{"compound": "a-Si:H with 10 at.% H (H12Si108 model)", "system": "one H2O molecule, most stable location in one simulation box, center-to-nearest-atom distance in undisturbed glass: 2.66 Å, shortest H···H contact: 1.77 Å", "method": "r2SCAN+rVV10", "remark": "not checked against measurements; a learned potential made the glass; bonds of the glass change; for the intact gas, which may also react with the glass", "ΔE_sol (free gas → dissolved state, negative if exothermic) [eV]": -0.63, "zero-point correction to the dissolution energy [eV]": 0.09}
{"compound": "TiSi", "space_group": "Pnma", "system": "V_Si–F complex, F coordination: 3 Ti, incl. E_f(V_Si) vs. elemental Si, F source: F2 gas", "method": "r2SCAN+rVV10 on rescaled r2SCAN geometries", "remark": "not checked against measurements", "solution energy E_sol excluding zero-point energy [eV]": -1.32, "energy of solution corrected for zero-point vibrations using r2SCAN frequencies [eV]": -1.30}
{"compound": "CoSi2", "space_group": "Fm-3m", "system": "substitutional Ta impurity at the Si site, element-rich limits at μi = μi(pure element) or where a vacancy formation energy reaches zero, other compounds neglected", "method": "PBEsol on r2SCAN geometries", "remark": "not checked against measurements", "dissolution energy of Ta from bulk Ta (Co-rich) [eV]": -0.11, "dissolution energy of Ta from bulk Ta (Si-rich) [eV]": 0.76}
{"compound": "SiO2 (amorphous)", "system": "one CH4 molecule, most stable site in a single supercell, center 3.38 Å from the nearest unperturbed host atom, shortest guest–host distance d(H–O) = 2.82 Å", "method": "PBE0-D3(BJ) on r2SCAN+rVV10 geometries", "remark": "not checked against measurements; a learned potential made the glass", "ΔE_sol (free gas → dissolved state, negative if exothermic) [eV]": -0.34}
{"compound": "VC", "space_group": "Fm-3m", "system": "H trapped at a vacancy of V, H next to 5 V, host C displaced off the lattice sites, including the vacancy's formation, H taken from H2 gas, removed V referred to the pure element", "method": "PBEsol on rescaled r2SCAN geometries", "remark": "not checked against measurements; run without spin, though r2SCAN would give the crystal moments", "solution energy E_sol excluding zero-point energy [eV]": 3.65, "energy of solution corrected for zero-point vibrations using r2SCAN frequencies [eV]": 3.67}
{"compound": "Ti2N", "space_group": "P4_2/mnm", "system": "interstitial Li atom", "method": "r2SCAN meta-GGA", "remark": "not checked against measurements", "dissolution energy of Li, referenced to bulk Li [eV]": 3.61}
{"compound": "one excess Bi atom in hydrogenated a-SiCN at 39 at.% H", "system": "q = -1 e, Fermi level in mid-gap, arithmetic mean over the global-minimum sites of the cells", "method": "PBEsol on r2SCAN geometries", "remark": "not checked against measurements; the glass is a bond-switching model", "E_sol (ref. bulk Bi) [eV]": 1.94, "formation energy with μ_Bi set to the energy of an isolated Bi atom [eV]": -0.96}
{"compound": "Ti3SiC2", "space_group": "P6_3/mmc", "system": "substitutional Al impurity at the Ti site, most favorable crystallographically distinct site", "method": "PBEsol on r2SCAN geometries", "remark": "not checked against measurements", "solution energy of Al relative to bulk Al and bulk Ti [eV]": 2.35}
{"compound": "NbC", "space_group": "Fm-3m", "system": "substitutional Co impurity at the C site", "method": "PBEsol on r2SCAN geometries", "remark": "not checked against measurements; the ideal crystal is unstable in this method", "solution energy of Co relative to bulk Co and diamond [eV]": 2.41}
{"compound": "CuAl2", "space_group": "I4/mcm", "system": "substitutional Ga impurity at the Cu site", "method": "optB86b-vdW on r2SCAN geometries", "remark": "not checked against measurements", "solution energy of Ga relative to bulk Ga and bulk Cu [eV]": 0.67}
{"compound": "Al_i in amorphous SnO2", "system": "q = +3 e, Fermi level in mid-gap, arithmetic mean over the global-minimum sites of the cells", "method": "r2SCAN+rVV10 on r2SCAN geometries", "remark": "not checked against measurements; a learned potential made the glass", "E_sol (ref. bulk Al) [eV]": -8.02, "formation energy with μ_Al set to the energy of an isolated Al atom [eV]": -11.76}
{"compound": "borophosphosilicate glass with three B and two P to 14 Si (modelled as Si28B6P4O75)", "system": "one H2 molecule, at one cell's lowest site, centred 3.09 Å from the nearest atom of the undisturbed glass, closest contact H to O 2.74 Å", "method": "PBE0-D3(BJ) on r2SCAN+rVV10 geometries", "remark": "not checked against measurements; the glass is a bond-switching model", "ΔE_sol (free gas → dissolved state, negative if exothermic) [eV]": -0.15}